DFT results

- CaYSi4 in P-3m1, no. 164: r²SCAN mean atomic volume 20 Å³/atom